1. Rh3Ir4 (Fmmm): HSE06 hybrid DFT density of states N(E) averaged over approximately EF ± 0.4 eV 0.780 states/eV per atom
2. rhombohedral NiLaO3, bismuth substitutional on nickel (Bi_Ni), 1 in 8: HSE06 hybrid DFT density of states N(E) averaged over approximately EF ± 0.4 eV 0.167 states/eV per atom
3. InPt4Y2Ge3 (C222): r2SCAN meta-GGA density of states N(E) averaged over approximately EF ± 0.4 eV 0.506 states/eV per atom
4. Au3Y2Ge (Pmm2): SOGGA density of states N(E) averaged over approximately EF ± 0.4 eV 0.476 states/eV per atom
5. Rh2In2Sn (P4/mbm), Si substituting for Sn, 1 in 6: BEEF-vdW density of states N(E) averaged over approximately EF ± 0.4 eV 0.487 states/eV per atom
6. Al4AgAu3La2 (P-4m2): SOGGA density of states N(E) averaged over approximately EF ± 0.4 eV 0.553 states/eV per atom
7. LuB2C (Pbam), germanium substitutional on carbon (Ge_C), 1 in 8: HSE06 hybrid DFT density of states N(E) averaged over approximately EF ± 0.4 eV 0.149 states/eV per atom
8. Ta6VMo5C2N6 (Cm), far pair: optB88-vdW density of states N(E) averaged over approximately EF ± 0.4 eV 0.445 states/eV per atom
9. Ta3Mo5 (R3m), neutral Ta-on-Mo antisite (site 1 of 5), 32-atom cell: r2SCAN+SOC density of states N(E) averaged over approximately EF ± 0.4 eV 0.584 states/eV per atom
10. NiCo3 (P-6m2): DFT (PBEsol) density of states N(E) averaged over approximately EF ± 0.4 eV 1.020 states/eV per atom, spin polarization near the Fermi level -55.87 %, maximum local spin moment 1.649 μB
11. Hf2YN3 (Immm): HSE06 hybrid DFT density of states N(E) averaged over approximately EF ± 0.4 eV 0.207 states/eV per atom
12. ThSi2-type yttrium disilicide: HSE12s density of states N(E) averaged over approximately EF ± 0.4 eV 0.380 states/eV per atom